Simulation summary

Formula & System & Method & Remark & ε(0/-1) − E$_{VBM}$, Si$_{0.5}$Ge$_{0.5}$ [eV] \\
\hline
near-interface V_Ge in a SiO$_{2}$/Si$_{0.5}$Ge$_{0.5}$(001) stack (Si$_{0.5}$Ge$_{0.5}$ strained to the Si lattice) & 9.0 angstroms inside the Si$_{0.5}$Ge$_{0.5}$ from interface 2, at a site with 2 Ge and 2 Si bonds & r²SCAN & one site in one model; one charge is only metastable; a nearby site is lower; a lower state of another sort isn't counted; not converged with the cell's size; the same calculation in HSE06 missed its lab check & -0.02 \\